Simulation summary

PBE gives MnFeGe₂ (P2₁, no. 4) (ε_[100] = -1.6%, uniaxial) a magnetic moment of 0.78 μB per atom.
revPBE predicts that SrNiOS (Pmmm) (remark: doubtful) has a spin polarisation near the Fermi level of -74.48 % and a largest spin moment on one atom of 0.861 μB.
PBE predicts that LaYAl2O6 (I-42m) has a hole mass (harmonic mean over directions) of 1.065 m_e.
PBE0 gives ScYO₃ (P6₃/mmc, no. 194) a calculated smallest direct gap of 5.681 eV.